Simulation summary

Formula & Space group & Theory & Result & measured \\
\hline
orthorhombic Al$_{2}$Ni$_{3}$B$_{2}$ & Cmmm & r2SCAN & Ni 3d contribution to N(E$_{F}$) in states per eV per Ni atom 0.32; Al 3p contribution to N(E$_{F}$) in states per eV per Al atom 0.19; B 2p contribution to N(E$_{F}$) in states per eV per B atom 0.16 & - \\
monoclinic WGd$_{2}$NaO$_{6}$ & C2/m & HSE06 & computed energy gap 1.92 eV & - \\
monoclinic SnAl$_{2}$Au$_{6}$ & C2/m & r2SCAN & principal component of the electric field gradient at the aluminum site 1.45 ×10²¹ V/m²; EFG asymmetry parameter η at the Al site 0.36; magnitude of C$_{Q}$(Al) 5.13 MHz; highest NQR transition frequency for Al 1.50 MHz; principal component of the electric field gradient at the tin site 18.4 ×10²¹ V/m²; EFG asymmetry parameter η at the Sn site 0.01 & - \\
trigonal TiAgCsCl$_{6}$ & P312 & r²SCAN+rVV10 & d$_{NN}$(Ti–Cl) 2.35 Å; d$_{NN}$(Ag–Cl) 2.72 Å; d$_{NN}$(Cs–Cl) 3.42 Å & - \\
rhombohedral Ag$_{6}$GeF$_{12}$ & R-3 & r2SCAN & μ_0M_s 0.084 T; spin polarization ratio at the Fermi level -100 % & - \\
tetragonal Zn$_{2}$K$_{3}$HF$_{6}$ & I4/mmm & r2SCAN & density of states effective mass for electrons 0.59 mₑ; electron effective density of states (Nc) at room temperature 1.1e+19 cm^-3; energy separation to the next conduction band 1.81 eV; hole mass 4.5 mₑ; hole density-of-states effective mass 5.6 mₑ; N$_{v}$ at room temperature 3.4e+20 cm^-3 & - \\
orthorhombic Zn$_{5}$Rh$_{6}$Cr & Cmmm & r2SCAN & intraband plasma frequency 4.57 eV; r.m.s. Fermi speed 4.78 ×10⁵ m/s; interconnect figure of merit ρλ 12.3 ×10⁻¹⁶ Ω m²; lowest Drude plasma frequency 4.13 eV; maximum Drude plasma frequency 5.19 eV; product of resistivity and electron mean free path along the most favourable axis 9.91 ×10⁻¹⁶ Ω m² & - \\
trigonal Rb$_{2}$GeAs$_{2}$Se$_{6}$ & P-3 & r²SCAN+rVV10 & energy offset between the first and second valence bands 0.07 eV & - \\
tetragonal CuPdTi$_{4}$ & P4/mmm & r2SCAN & mean Bader atomic volume of titanium 13.0 Å3; mean Bader atomic volume of palladium 20.8 Å3; mean Bader atomic volume of copper 18.0 Å3 & - \\
monoclinic AuAgSe & Cc & HSE06 & computed minimum direct band gap 2.04 eV; bandgap calculated with spin–orbit coupling (SOC) 1.69 eV; computed minimum vertical band gap in the presence of SOC 1.97 eV & - \\
monoclinic CoAgF$_{4}$ & C2/m & r²SCAN+U & mean net atomic charge of Ag from Bader analysis 0.85 e; mean net atomic charge of Co from Bader analysis 1.97 e; mean net atomic charge of F from Bader analysis -0.71 e & - \\
tetragonal V$_{3}$Ge & P4/mmm & r2SCAN & normalized volume derivative of the magnetic moment, (V/M)(dM/dV) 5.90; bulk modulus (K) 171 GPa & V3Ge (Pm-3n): bulk modulus = 169.2 GPa (298 K, adiabatic) \\
orthorhombic CsIO$_{3}$ & Pmn2$_{1}$ & r2SCAN & mean net atomic charge of Cs from Bader analysis 0.89 e; mean net atomic charge of I from Bader analysis 2.63 e; mean net atomic charge of O from Bader analysis -1.17 e & - \\
orthorhombic IrLaSi$_{2}$ & Cmcm & r2SCAN & Im ε$_{inter}$ at ħω = 0.5 eV 53; Im ε$_{inter}$ at ħω = 0.75 eV 32; Im ε$_{inter}$ at ħω = 1 eV 25; Im ε$_{inter}$ at ħω = 1.25 eV 17; Im ε$_{inter}$ at ħω = 1.5 eV 14; Im ε$_{inter}$ at ħω = 2 eV 14 & - \\
tetragonal V$_{2}$HgCeO$_{8}$ & I-4m2 & HSE06 & computed minimum direct band gap 3.19 eV; bandgap calculated with spin–orbit coupling (SOC) 3.01 eV; computed minimum vertical band gap in the presence of SOC 3.04 eV & - \\
Fe7Si4O16 & P21/c & r²SCAN+U & mean Bader atomic volume of iron 9.4 Å3; mean Bader atomic volume of silicon 2.8 Å3; mean Bader atomic volume of oxygen 13.7 Å3 & - \\